Calculated properties

Ti3Si3N8 (P-6); GGA-PBE; calculated smallest direct gap 2.124 eV
Y3LuO6 (R3), +2.4% biaxial strain in the (0001) plane; SevenNet-0 (machine-learned potential); energy relative to the unstrained cell 14.45 meV/atom; mean in-plane stress, positive in tension 6.573 GPa
WTaCo6 (P-6m2); EAM (force field); elastic constant C11 127.8 GPa; elastic constant C12 388.1 GPa; elastic constant C13 144.1 GPa; elastic constant C33 355.0 GPa; elastic constant C44 47.17 GPa
ZrCo2 (Fd-3m), constrained to the TiCo2 lattice; WC; calculated band gap 0.0 eV
MoAlGe (P3_212), (0001) plane strained biaxially by +2.4%, remaining dimensions unchanged; CHGNet 0.3.0 (machine-learned potential); energy relative to the unstrained cell 13.22 meV/atom; mean in-plane stress, positive in tension 5.409 GPa
vanadium(IV) sulfide, 2D form, uniaxial ε = +1.5% along the shortest lattice translation; GGA-PBEsol; calculated band gap 0.0 eV
cubic strontium titanium oxide (Pm-3m); GGA-PBEsol; calculated band gap 1.9 eV; vs experimental value: band gap 3.3 eV (perovskite)
TaSSe (P6_3mc); r²SCAN (remark: doubtful); density of states within about 0.4 eV of the Fermi level 0.607 states/eV per atom